First-principles data

RPA@r²SCAN predicts that WTa₂B₆ (R3̄m) has an E_form of -0.46 eV/atom.
GGA-PBEsol predicts that SnHfS₄ (I4̄) has an E_form of -0.75 eV/atom.
HSE predicts that Na2CdSiSeTe3 (Cm) has an E_form of -0.65 eV/atom.
r²SCAN+rVV10 predicts that Ge2BiSbSe5 (R3m) has an E_form of -0.25 eV/atom.
DFT-LDA gives PdCu6Ge (P-6m2) an E_form of -0.07 eV/atom.
PET-OMAD-S (machine-learned potential) gives GeSc2Se4 (R3m) (remark: doubtful: it includes the strain energy of another functional's geometry) an E_form of -1.24 eV/atom.
HSE predicts that ordered Nb₀.₅Ta₀.₅Al₃ (C2/m) (remark: doubtful: it includes the strain energy of another functional's geometry) has an E_form of -0.46 eV/atom.
SevenNet-0 (machine-learned potential) gives AuLi₂NaI₄ (I4̄2m) an E_form of -1.02 eV/atom.